1. LiPd, (11-20)-cut slab, about 10 Å thick, with Zn for the outermost Li: PBEsol work function 4.4 eV